Crystal, System, Theory, Remark, Result
the gas-phase reaction Ti(vinyl)Cl3 → TiCl3 + vinyl, -, r²SCAN-D4//PBE0-D3(BJ), not checked against measurements, BDE at 298 K 254.8 kJ/mol
bare Mo(110) slab, "Cl atom (bonded to 3 Mo of the surface; one of 2 alike) of the adsorbed product of the step MoCl4* → MoCl3* + Cl* (earlier: MoCl5 dissociates at its bond to Cl), coverage 0.89 per nm²", PBEsol ΔSCF on r²SCAN+rVV10 geometries, "its lab check passed, but had no case like this; the product may have lower forms", BE(Cl 2p3/2) relative to the Fermi edge with single-line experimental calibration 199.37 eV